DFT results

At the harmonic transition-state theory on r2SCAN+rVV10//rev-vdW-DF2 level, the SiH3CH3_ads → CH3_ads + SiH3_ads step on the Ru/Si-terminated surface of CsCl-type RuSi(110) (remark: the same calculation in rev-vdW-DF2 missed its lab check on barriers; it probably has a faster way to split) shows a log10 of the forward rate coefficient in s⁻¹ at 200 °C of -2.5, a log10 of the forward rate coefficient in s⁻¹ at 300 °C of 0.1, a log10 of the forward rate coefficient in s⁻¹ at 400 °C of 2.0, a log10 of the reverse rate constant in s⁻¹ at 300 °C, per site at unit coverages of 6.7 and a log10 of the reaction probability per gas-surface collision at 300 °C of -0.4.